Computed values

| compound | space group | system | method | remark | substitution energy [eV] |
|---|---|---|---|---|---|
| Nb₂Pd | P4/nmm | point defect Ta_Nb (next to 13 Nb and 1 Pd), 1 of 16 replaced | r²SCAN | - | -0.01 |
| SiSn | P1 | As substituting for Sn (next to 2 Si and 2 Sn), 1 in 16 | r²SCAN | - | 0.00 |
| Sc₂Ir₃Rh₃B₄ | P2/m | point defect Co_Rh (site 1 of 3), 1 of 6 replaced | HSE | doubtful: it includes the strain energy of another functional's geometry | 1.13 |
| Sr₂ZrPbO₆ | P2₁/c | point defect La_Zr, 1 of 4 replaced | r2SCAN+rVV10 | doubtful: it includes the strain energy of another functional's geometry | 4.31 |